* Zn2CdPb in F-43m: PET-OMat-S (machine-learned potential) formation energy from the elements 0.20 eV per atom
* Mg2CdHg2Te5 in I-4m2, -1.5% biaxial strain in the (110) plane: LDA hole conductivity effective mass (directional harmonic mean) 0.143 mₑ, total energy per atom referenced to zero strain 1.913 meV/atom, average of the two in-plane principal stresses (tension taken as positive) -0.612 GPa
* MgAg2In in Fm-3m, no. 225: PET-OMat-S (machine-learned potential) volume 19.2 Å³ per atom
* Co3NiSi8 in Pm-3m, -3% biaxial strain in the (110) plane: PBE total energy per atom referenced to zero strain 24.94 meV/atom, average of the two in-plane principal stresses (tension taken as positive) -11.00 GPa
* ordered Mg0.6Zn0.4S in I4/mmm, no. 139: SevenNet-l3i5 (machine-learned potential) minimum optical phonon frequency ω_min at the Γ point (imaginary modes negative) -72.39 1/cm
* Au3PTe4 in I-42m, no. 121: PET-OMat-S (machine-learned potential) volume 30.5 Å³ per atom
* gallium(III) iodide, freestanding sheet: HSE06+D3(BJ) electron affinity (EA) 4.57 eV
* lithium scandium oxide in C2/c, no. 15, in the LiAuO2 lattice: PBEsol hole conductivity effective mass (directional harmonic mean) 1.024 mₑ
* Mn3Co6Ga2Sn in P-3m1, no. 164: PBEsol volume 11.7 Å³ per atom
* Ta6VSiC4 in P-6m2, no. 187: PET-OMat-S (machine-learned potential) bulk modulus B_0 239 GPa
* FeTeSe in Pmn21, no. 31, +0.75% [010] uniaxial strain: rSCAN theoretical E_g 0.53 eV
* TaMoCo6 in P4/mmm, no. 123: PBEsol D(E) averaged from about 0.2 eV below to about 0.2 eV above E_F 0.933 states/eV per atom
* Gd2CuO4 in I4/mmm: PBEsol net magnetization 1.99 Bohr magnetons per atom
* elemental phosphorus in Cmce, no. 64, (010) biaxial strain, ε = +0.5%: TPSS D(E) averaged from about 0.2 eV below to about 0.2 eV above E_F 0.035 states/eV per atom
* Mg3Zn4O7 in Cm, no. 8, ordering with Cm symmetry, 43% of pairs unlike: PBE0@PBE theoretical smallest valence-to-conduction band gap at the same k-point 4.045 eV
* SiO2 in C2, +1% biaxial strain in the (001) plane: LDA total energy per atom referenced to zero strain 1.051 meV/atom, average of the two in-plane principal stresses (tension taken as positive) 1.018 GPa
* ScTaAl2 in Pmn21, no. 31, +2% (001) biaxial strain, out-of-plane dimension fixed: PBEsol D(E) averaged from about 0.2 eV below to about 0.2 eV above E_F 0.644 states/eV per atom, total energy per atom referenced to zero strain 9.984 meV/atom, average of the two in-plane principal stresses (tension taken as positive) 4.294 GPa
* TeP2 in P63/mmc, no. 194: RPBE volume 27.2 Å³ per atom
* LiGaGe in P63mc, no. 186: PBEsol lattice parameter a 4.196 Å, length of lattice vector c 6.769 Å, calculated density 4.804 g cm⁻³, average nearest-neighbor distance 2.606 Å, d_min(Ga–first shell) 2.542 Å, first-shell Ga bond distance (max.) 2.772 Å; vs measured: a = 4.175, c = 6.783 Å (X-ray diffraction), density = 4.84 g/cm³ (hexagonal, from lattice constants)
* InGaN2 in Cm, -1.5% uniaxial strain along [001]: GFN1-xTB (tight binding) total energy per atom referenced to zero strain 1.224 meV/atom, uniaxial stress (tension positive) -1.569 GPa
* willemite-II trisilicon tetranitride, (111) biaxial strain, ε = -0.5%: PBE total energy per atom referenced to zero strain 0.975 meV/atom, average of the two in-plane principal stresses (tension taken as positive) -3.028 GPa
* NbWS2Te2, freestanding sheet, biaxial strain ε_∥ = -0.5%: PBEsol (remark: doubtful) workfunction 4.85 eV
* Sb3AsSe3 in R3m, no. 160, -2.4% [1-100] uniaxial strain: LDA volume 27.5 Å³ per atom
* CaCo2S4 in Fd-3m, no. 227: TASK electron band mass 0.79 mₑ